First-principles data

lithium cobalt tin oxide (Li2CoSnO4) (P2/m, monoclinic) | GGA-PBEsol | magnetic moment: 0.38 μB/atom